DFT results

| crystal | symmetry | system | theory | remark | result |
|---|---|---|---|---|---|
| Ba2TiSnO6 (barium titanium tin oxide) | Pmm2 | - | rigid-ion Morse (force field) | doubtful | V/N 13 Å^3/atom |
| Pd-Au compound PdAu3 | C2/m | - | DFT (PBE) | - | electronic DOS in a window of about ±0.2 eV centered on the Fermi energy 0.351 states/eV per atom |
| WMo2N3 (tungsten molybdenum nitride) | P63/mmc | (0001)-plane biaxial strain: -2.4% | r2SCAN meta-GGA | - | electronic DOS in a window of about ±0.4 eV centered on the Fermi energy 0.452 states/eV per atom |
| GaCl2 | Pnna | +1.5% biaxial strain in the (001) plane | DFT (PBEsol) | - | strain energy Es 0.868 meV per atom; average in-plane normal stress (+ tensile, − compressive) 0.318 GPa |
| Cd4HgSe2Te3 | Imm2 | (100)-plane biaxial strain: -0.5% | Stillinger-Weber (force field) | - | strain energy Es 0.428 meV per atom; average in-plane normal stress (+ tensile, − compressive) -0.431 GPa |
| MoSnPt2S8 (molybdenum tin platinum sulfide) | C2/m | - | PET-OMat-S (machine-learned potential) | - | ΔHf -0.4 eV per atom |
| CaF2-type CoSi2 | - | (001)-plane biaxial strain: -2% | RPBE | without LO-TO splitting | highest phonon wavenumber at q = 0 (without LO–TO splitting) 352 cm⁻¹ |
| Al4HfZrC5 (aluminum hafnium zirconium carbide) | R3m | (0001)-plane biaxial strain: +1% | DFT (PBEsol) | - | V/N 12 Å^3/atom |
| Cd2SSe | R-3m | - | DFT (PBEsol) | - | ΔHf -0.5 eV per atom |
| Sc2TaNbN4 (scandium tantalum niobium nitride) | P3m1 | at 10 GPa | PET-MAD-S 1.6 (machine-learned potential) | - | V/N 10 Å^3/atom |
| Th-Pb compound Th3Pb2 | P4/mbm | - | r2SCAN meta-GGA | - | ΔHf -0.4 eV per atom |
| TaNbGe (tantalum niobium germanide) | P3m1 | - | DFT (PBEsol) | - | electronic DOS in a window of about ±0.2 eV centered on the Fermi energy 0.549 states/eV per atom; average electron speed at the Fermi level 4.151 10⁵ m/s |
| V2Co2O3F9 | C2 | - | PBE+U | - | magnetization M 0.4 Bohr magnetons per atom |
| Ti3VO8 | C2/m | +1.5% biaxial strain in the (100) plane | PW91+U | - | magnetization M 0.1 Bohr magnetons per atom |
| ZrTaNbN3 (zirconium tantalum niobium nitride) | Amm2 | - | DFT (PBE) | - | electronic DOS in a window of about ±0.4 eV centered on the Fermi energy 0.323 states/eV per atom |
| KTlCr2F6 (potassium thallium chromium fluoride) | Fm-3m | (001)-plane biaxial strain: +2% | AM05 | - | magnetization M 0.8 Bohr magnetons per atom |
| NbTiV2O8 | Pm | - | RPBE | - | electronic DOS in a window of about ±0.4 eV centered on the Fermi energy 0.354 states/eV per atom; spin polarisation near the Fermi level 93.68 %; max. atomic spin moment ms 1.416 μB |
| CoSe | P63/mmc | - | vdW-DF-C09 | - | electronic DOS in a window of about ±0.2 eV centered on the Fermi energy 1.052 states/eV per atom; average electron speed at the Fermi level 3.011 10⁵ m/s |
| CsRbZrF6 (cesium rubidium zirconium fluoride) | P3m1 | - | PET-MAD-S 1.6 (machine-learned potential) | - | V/N 18 Å^3/atom |
| AgCuPdSn | F-43m | - | DFT (PBEsol) | - | ΔHf -0.2 eV per atom |
| ZrRuN2 | P4/mmm | - | MACE-MPA-0 (machine-learned potential) | - | V/N 11 Å^3/atom |
| Ca4HfO6 (calcium hafnium oxide) | R-3c | - | DFT (PBE) | - | ΔHf -3.0 eV per atom |
| Na3In2CoO6 (sodium indium cobalt oxide) | C2/m | - | r2SCAN meta-GGA | - | V/N 11 Å^3/atom |
| PbSn | Pm-3m | - | DFT (PBEsol) | - | electronic DOS in a window of about ±0.2 eV centered on the Fermi energy 0.591 states/eV per atom; average electron speed at the Fermi level 11.99 10⁵ m/s; E − E(P2/c) -21.06 meV per atom |